Computed values

We ran PET-OMat-S (machine-learned potential) on intermetallic CoNi4Pd3 [#65] and found that its bulk modulus is 177 GPa.
We ran PET-OMat-S (machine-learned potential) on intermetallic RuCu3Al5 [#119] and found that its bulk modulus is 109 GPa.
When As [C2/m] is calculated with r²SCAN+D3(BJ), the bulk modulus is 43 GPa. In the lab, As (R-3m) shows a bulk modulus of 63.1 GPa (298 K).
We ran SevenNet-l3i5 (machine-learned potential) on intermetallic Mg2ZnAl [#194] and found that its bulk modulus is 43 GPa.